[r²SCAN with independent particles and HSE06's gap, at long wavelengths] MgAl2O4 spinel, gap: HSE06, wavelength: 589, thickness: 500: long-wave refractive index by independent particles = 1.664, long-wave birefringence by independent particles = 0.000 [experimental value: refractive index = 1.723 (spinel, at 589 nm, synthetic)]
[r²SCAN with independent particles and r²SCAN's gap, at long wavelengths] La2Fe2Se5 (Cmc2_1), gap: own, wavelength: 589, thickness: 500: long-wave refractive index by independent particles = 3.815, long-wave birefringence by independent particles = 1.190